Calculated properties

Crystal	System	Method	Remark	Xe 3d5/2 chemical shift referenced to the xenon atom bonded to 2 F in the free XeF2 molecule [eV]
bare (0001)-oriented slab of hexagonal La2O3	Xe atom (bonded to La of the surface) of reacted XeF2 (split into Xe (on La) and 2 × F (on La)), adsorbate coverage of 0.83 per nm²	HSE06 ΔSCF on r²SCAN+rVV10 geometries	not checked against measurements; other products may be lower; a little less sure, as it converged slowly	-3.73